Calculated properties

crystal; symmetry; system; method; remark; result
CuTe; P4/nmm, tetragonal; -; hybrid DFT (HSE06); -; "density of states within about 0.2 eV of the Fermi energy 0.454 states/eV per atom; mean Fermi speed 6.846 10⁵ m/s"
RuCo2Pt4Ni; P2/m, monoclinic; -; DFT (PBEsol); -; "density of states within about 0.2 eV of the Fermi energy 1.256 states/eV per atom; spin polarization near E_F -37.61 %; largest single-site spin moment (m_max) 1.907 Bohr magnetons"
TiNi3; Pmmn, orthorhombic; at a pressure of 15 GPa; DFT (r2SCAN); doubtful: the average over energy may be far from the value at the Fermi level itself, and can even change the other way; density of states within about 0.2 eV of the Fermi energy 0.417 states/eV per atom
BaCu2P2; P4/nmm, tetragonal; +3% equibiaxial strain in (001); r2SCAN+D4; -; density of states within about 0.2 eV of the Fermi energy 0.417 states/eV per atom
NbGe2; I4/mmm, tetragonal; +1.5% equibiaxial strain in (001); hybrid DFT (HSE06); -; "density of states within about 0.2 eV of the Fermi energy 0.264 states/eV per atom; mean Fermi speed 8.298 10⁵ m/s; strain energy 7.704 meV atom⁻¹; mean biaxial stress (tension positive) 5.186 GPa"
Mg2Ni; Fm-3m, cubic; -; DFT (PBEsol); -; "density of states within about 0.2 eV of the Fermi energy 0.388 states/eV per atom; mean Fermi speed 7.682 10⁵ m/s"
Fe2PdAl2B2; Cmmm, orthorhombic; -0.8% equibiaxial strain in (001); HISS; -; "density of states within about 0.2 eV of the Fermi energy 0.158 states/eV per atom; spin polarization near E_F -1.96 %; largest single-site spin moment (m_max) 2.112 Bohr magnetons"
Y2AuMg; Fm-3m; +2% biaxial strain in the (111) plane; mBEEF; -; "density of states within about 0.2 eV of the Fermi energy 0.711 states/eV per atom; mean Fermi speed 4.088 10⁵ m/s; strain energy 7.260 meV atom⁻¹; mean biaxial stress (tension positive) 2.336 GPa"
Nb3S5Se; P3m1; -; TM; -; density of states within about 0.2 eV of the Fermi energy 0.939 states/eV per atom
V2WC2; Cmc21, orthorhombic; -; MS-B86bl; -; density of states within about 0.2 eV of the Fermi energy 0.530 states/eV per atom
Ti3Pd5; P4/mmm, tetragonal; uniaxial strain ∥ [100]: +1.2%; WC; -; density of states within about 0.2 eV of the Fermi energy 0.697 states/eV per atom
WNb6; I4/mmm, tetragonal; -; optB88-vdW; -; density of states within about 0.2 eV of the Fermi energy 1.286 states/eV per atom